{"formula": "Ta3Mo", "sg": "Pmma", "case": "(100) surface, 6.9 Å film", "xc": "HSE06", "density of states within about 0.2 eV of the Fermi energy [states/eV per atom]": 0.857}
{"formula": "tetragonal strontium antimonide (Sr2Sb)", "sg": "#139", "case": "(100) surface, 12.4 Å thick layer", "xc": "r²SCAN", "work function Φ [eV]": 2.59}
{"formula": "trigonal ordered Hf0.5Ti1.5AlC", "sg": "#156", "xc": "r2SCAN+SOC", "density of states within about 0.4 eV of the Fermi energy [states/eV per atom]": 0.352}
{"formula": "MnFe2Ni4Ga", "sg": "Amm2", "xc": "PBEsol", "remark": "doubtful", "density [g/cm3]": 8.735}
{"formula": "anti-NiAs-type BRh(10-10) slab", "case": "5.8 Å thick layer", "xc": "r2SCAN+rVV10", "density of states within about 0.2 eV of the Fermi energy [states/eV per atom]": 0.198}
{"formula": "body-centered cubic Ag", "measured": "Ag (cubic close-packed, Fm-3m): density = 10.5 g/cm³", "xc": "r²SCAN", "a [Å]": 3.267, "density [g/cm3]": 10.27, "⟨dNN⟩ [Å]": 2.830, "average distance between Ag and its 8 nearest neighbours [Å]": 2.830}
{"formula": "orthorhombic ClOTl", "sg": "#59", "case": "ultrathin sheet, N = 3 layers", "xc": "r2SCAN+D3(BJ)", "conduction band minimum below the vacuum level [eV]": 6.62}
{"formula": "CeH2P2O6", "sg": "P-3m1", "xc": "HSE06+D3", "computed minimum direct band gap [eV]": 3.433}
{"formula": "monoclinic ordered In0.5Ga0.5Se0.625Te0.375", "sg": "#6", "case": "neutral tellurium antisite on the selenium site (Te_Se) (site 2 of 5), relative to the pure elements, supercell of 32 atoms", "xc": "r2SCAN+D3(BJ)-ATM", "formation enthalpy [eV]": 0.49}
{"formula": "Y4Pd3Ge", "sg": "Pmm2", "case": "neutral Pd vacancy (site 2 of 3), 32-atom cell", "xc": "HSE06", "density of states within about 0.4 eV of the Fermi energy [states/eV per atom]": 0.549}
{"formula": "tetragonal Au-Cu compound Au5Cu3(110) slab", "sg": "#123", "case": "8.0 Å thick layer", "xc": "PBEsol", "remark": "doubtful", "density of states within about 0.2 eV of the Fermi energy [states/eV per atom]": 0.338}
{"formula": "AsNbO4", "sg": "P-1", "case": "sheet, 1 layer", "xc": "r2SCAN+D3(BJ)", "formation energy [eV per atom]": -2.14}
{"formula": "Mn5Si3-type Si3Y5", "case": "tin replacing silicon (Sn_Si), 1 in every 12 substituted", "xc": "PBEsol", "density of states within about 0.4 eV of the Fermi energy [states/eV per atom]": 0.684}
{"formula": "orthorhombic lanthanum iridium tin germanide (LaIr2SnGe)", "sg": "#67", "case": "cobalt replacing iridium (Co_Ir) (5-fold site), 1 in every 12 substituted", "xc": "vdW-DF-cx", "density of states within about 0.4 eV of the Fermi energy [states/eV per atom]": 0.611}
{"formula": "tetragonal B2CCaPt2", "sg": "#139", "case": "neutral carbon antisite on the boron site (C_B), relative to the pure elements, supercell of 30 atoms", "xc": "optB88-vdW", "remark": "doubtful: it includes the strain energy of another functional's geometry", "formation enthalpy [eV]": 2.02}
{"formula": "tetragonal barium copper indium sulfide (BaCu2InS4)", "sg": "#121", "case": "neutral indium antisite on the barium site (In_Ba), supercell of 32 atoms", "xc": "EV93", "remark": "doubtful: the average over energy may be far from the value at the Fermi level itself, and can even change the other way", "density of states within about 0.4 eV of the Fermi energy [states/eV per atom]": 0.356}
{"formula": "FrNa2P", "sg": "Pmmn", "case": "(100) surface, 5.0 Å film", "xc": "HSE06", "IP [eV]": 2.43}
{"formula": "tetragonal cadmium iron oxide (CdFe2O4)", "sg": "#141", "case": "neutral cadmium-site vacancy (V_Cd), supercell of 28 atoms", "xc": "TPSS", "remark": "doubtful: the run may have ended in a false, metastable or unconverged electronic or spin state", "total spin magnetic moment of the cell [μ_B]": 0.000, "largest on-site spin moment [μ_B]": 1.375}
{"formula": "tetragonal Mo-Ru-Ni compound Mo2RuNi(100) slab", "sg": "#139", "case": "5.7 Å thick layer", "xc": "LDA", "work function Φ [eV]": 4.36}
{"formula": "IrNiGe2Si2", "sg": "R-3m", "case": "Bi substituting for Ge, 1 in 8", "xc": "revTPSS", "density of states within about 0.4 eV of the Fermi energy [states/eV per atom]": 0.315}
{"formula": "Zr3CN2", "sg": "P-6m2", "case": "Mo substituting for Zr (site 2 of 4), 16.7% Mo", "xc": "SCAN", "density of states within about 0.4 eV of the Fermi energy [states/eV per atom]": 0.335}
{"formula": "tetragonal yttrium niobium iron silicide (Y2NbFeSi2)", "sg": "#115", "xc": "HSE06", "density of states within about 0.4 eV of the Fermi energy [states/eV per atom]": 0.497, "electron spin polarization in an energy window around EF [%]": 4.14, "largest on-site spin moment [μ_B]": 3.217}
{"formula": "monoclinic As2B4PSb(010) slab", "sg": "#8", "case": "6.8 Å thick layer", "xc": "EV93", "IP [eV]": 4.94}
{"formula": "InAl2As2Sb", "sg": "P3m1", "case": "Sn substituting for As (site 3 of 4), 1 in 12", "xc": "PBEsol", "energy of substitution [eV]": 1.50}
{"formula": "periclase (MgO)", "case": "gallium replacing magnesium (Ga_Mg), 6.25% Ga-doped", "measured": "undoped MgO (NaCl type, Fm-3m): band gap = 8.0 eV", "xc": "r²SCAN", "computed maximum bandgap in the neighbourhood of the Fermi energy [eV]": 3.840, "computed gap between the highest occupied and lowest unoccupied levels [eV]": 0.000}
{"formula": "tetragonal CHfN2Zr2(001) slab", "sg": "#139", "case": "13.8 Å thick layer", "xc": "r²SCAN", "remark": "doubtful", "work function Φ [eV]": 2.10}
{"formula": "triclinic ClCuI(100) slab", "sg": "#2", "case": "12.0 Å thick layer", "xc": "LDA", "remark": "doubtful: it includes the strain energy of another functional's geometry", "surface energy [J/m²]": 0.31}
{"formula": "PtSbAs", "sg": "P213", "case": "neutral Sb-on-As antisite, 48-atom cell", "xc": "HISS", "computed maximum bandgap in the neighbourhood of the Fermi energy [eV]": 0.532, "computed gap between the highest occupied and lowest unoccupied levels [eV]": 0.532}
{"formula": "monoclinic Ti-Cu-Al compound Ti3CuAl2", "sg": "#10", "xc": "LDA", "density of states within about 0.4 eV of the Fermi energy [states/eV per atom]": 0.973}
{"formula": "Mg-Y-Sc compound MgY2Sc", "case": "(110) slab, around 7 angstroms thick, outermost magnesium swapped out for cadmium", "xc": "r²SCAN", "work function Φ [eV]": 2.98}
{"formula": "orthorhombic silver palladium oxide (Ag2PdO2)", "sg": "#71", "case": "(010) surface, 4.5 Å thick layer", "xc": "r²SCAN", "work function Φ [eV]": 4.96}
{"formula": "PtBi2", "sg": "Pnnm", "xc": "r²SCAN", "formation energy [eV per atom]": -0.28}